Simulation summary

r²SCAN gives Ce1 Ho3 S6 [P2_1/m] (at T = 600 K) a frequency below which heat is carried in 100 nm grains (50%) of 52 cm-1 and a frequency below which heat is carried in 100 nm grains (90%) of 109 cm-1.

r²SCAN gives B1 Cu2 Ga1 S4 [I-4] (at T = 300 K) a frequency below which heat is carried in 100 nm grains (50%) of 61 cm-1 and a frequency below which heat is carried in 100 nm grains (90%) of 98 cm-1.